Task: estimate the HSE12 result for Nb3Ru2Cu (P4/mmm).
Answer: density of states within about 0.2 eV of the Fermi energy 0.599 states/eV per atom

Q: What does vdW-DF3-opt2 give for β-niobium monohydride?
A: The density of states within about 0.2 eV of the Fermi energy is 0.285 states/eV per atom and the mean Fermi velocity ⟨v_F⟩ is 6.314 10⁵ m/s.

Task: estimate the DFT-PBEsol result for SrMnCuP2 (I-4m2) (remark: not the ground state).
Answer: density of states within about 0.2 eV of the Fermi energy 0.703 states/eV per atom, spin polarisation near the Fermi level -31.00 %, polycrystalline shear modulus in the Voigt-Reuss-Hill approximation 38.67 GPa, Young's modulus E in the Hill approximation 96.25 GPa, C11 137.4 GPa and C12 33.31 GPa

Task: estimate the DFT-HSE06 result for tetragonal Ru4PdSi5 (P4/mmm).
Answer: density of states within about 0.2 eV of the Fermi energy 0.136 states/eV per atom

Task: estimate the DFT-r2SCAN result for cubic IrRhZnGa (F-43m).
Answer: density of states within about 0.2 eV of the Fermi energy 0.237 states/eV per atom and mean Fermi velocity ⟨v_F⟩ 9.472 10⁵ m/s

Task: estimate the DFT-r2SCAN result for ScInSnAl (Pmmm).
Answer: density of states within about 0.2 eV of the Fermi energy 0.420 states/eV per atom

Q: What does OFR2 give for cubic Nb3Sb (Pm-3n) (under an applied pressure of 4 GPa) (remark: doubtful)?
A: The density of states within about 0.2 eV of the Fermi energy is 0.553 states/eV per atom.

Q: What does SCAN+rVV10 give for orthorhombic Si2CGe (Fmm2)?
A: The density of states within about 0.2 eV of the Fermi energy is 0.035 states/eV per atom.

Task: estimate the optB88-vdW result for tetragonal Pt4ZnGe2 (P4/mmm).
Answer: density of states within about 0.2 eV of the Fermi energy 0.302 states/eV per atom

Task: estimate the DFT-PBEsol result for cubic Sc3AlO (Pm-3m).
Answer: density of states within about 0.2 eV of the Fermi energy 0.636 states/eV per atom, polycrystalline shear modulus in the Voigt-Reuss-Hill approximation 71.09 GPa, Young's modulus E in the Hill approximation 175.6 GPa, C11 202.4 GPa, C12 64.55 GPa and C44 72.56 GPa

Task: estimate the DFT-HSE06 result for Zn2Al7 (P-31m) (remark: doubtful).
Answer: density of states within about 0.2 eV of the Fermi energy 0.308 states/eV per atom

Task: estimate the r2SCAN+SOC result for Zr5TaSi4 (P4/m).
Answer: density of states within about 0.2 eV of the Fermi energy 0.597 states/eV per atom

Task: estimate the r2SCAN+SOC result for tetragonal AgZn3 (I4/mmm).
Answer: density of states within about 0.2 eV of the Fermi energy 0.250 states/eV per atom

Q: What does MS1 give for tetragonal TiTa2Cr (P4/mmm)?
A: The density of states within about 0.2 eV of the Fermi energy is 1.294 states/eV per atom and the mean Fermi velocity ⟨v_F⟩ is 3.551 10⁵ m/s.

Task: estimate the DFT-r2SCAN result for trigonal Au3Ga2 (P-3m1).
Answer: density of states within about 0.2 eV of the Fermi energy 0.283 states/eV per atom

Task: estimate the vdW-DF-cx result for rhombohedral Ti2FeB6 (R-3m).
Answer: density of states within about 0.2 eV of the Fermi energy 0.501 states/eV per atom, spin polarisation near the Fermi level 21.42 % and maximum local spin moment 2.129 μB

Experimentally, unstrained Pd (Fm-3m) has a plasma energy of 6.5 eV (crystalline, Drude range up to 0.16 eV, damping 0.16 eV, optical).
Task: estimate the AM05 result for palladium (Pd) ((110) biaxial strain, ε = -0.8%).
Answer: density of states within about 0.2 eV of the Fermi energy 2.190 states/eV per atom, mean Fermi velocity ⟨v_F⟩ 3.018 10⁵ m/s, intraband plasma frequency ω_p (isotropic average) 7.551 eV, orientation-averaged ρλ product 3.997 10⁻¹⁶ Ω m², energy relative to the unstrained structure 1.483 meV/atom and average in-plane normal stress (+ tensile, − compressive) -2.088 GPa

Q: What does DFT-HSE06 give for MAX-phase Ta2GaC (under uniaxial strain of +1.2% in the [1-100] direction)?
A: The density of states within about 0.2 eV of the Fermi energy is 0.311 states/eV per atom, the energy relative to the unstrained structure is 2.021 meV/atom and the uniaxial stress (tension positive) is 3.533 GPa.

Q: What does DFT-r2SCAN give for orthorhombic LaAu (Cmcm)?
A: The density of states within about 0.2 eV of the Fermi energy is 0.690 states/eV per atom, the mean Fermi velocity ⟨v_F⟩ is 4.694 10⁵ m/s, the intraband plasma frequency ω_p (isotropic average) is 4.052 eV and the orientation-averaged ρλ product is 16.99 10⁻¹⁶ Ω m².

Task: estimate the DFT-PBEsol result for rhombohedral Zr2ZnAl3 (R-3m).
Answer: density of states within about 0.2 eV of the Fermi energy 0.500 states/eV per atom, intraband plasma frequency ω_p (isotropic average) 2.638 eV, free-carrier plasma energy in the ab plane 2.675 eV, c-axis Drude plasma frequency 2.563 eV, orientation-averaged ρλ product 23.68 10⁻¹⁶ Ω m² and basal-plane ρλ 23.07 10⁻¹⁶ Ω m²

Task: estimate the DFT-PBEsol result for tetragonal Zr3AgZn2 (P4/mmm).
Answer: density of states within about 0.2 eV of the Fermi energy 0.646 states/eV per atom, polycrystalline shear modulus in the Voigt-Reuss-Hill approximation 29.73 GPa, Young's modulus E in the Hill approximation 82.28 GPa, C11 133.2 GPa, C12 102.9 GPa and C13 114.7 GPa

Q: What does DFT-HSE06 give for HgGaS2 (I4/mcm) (on the lattice of InGaS2)?
A: The density of states within about 0.2 eV of the Fermi energy is 0.261 states/eV per atom.

Task: estimate the DFT-PBEsol result for cubic V3Te (Pm-3m).
Answer: density of states within about 0.2 eV of the Fermi energy 0.997 states/eV per atom, mean Fermi velocity ⟨v_F⟩ 2.758 10⁵ m/s, polycrystalline shear modulus in the Voigt-Reuss-Hill approximation 40.82 GPa, Young's modulus E in the Hill approximation 114.0 GPa, C11 195.4 GPa and C12 177.8 GPa

Q: What does OFR2 give for trigonal TiNbAu (P-3m1)?
A: The density of states within about 0.2 eV of the Fermi energy is 0.686 states/eV per atom.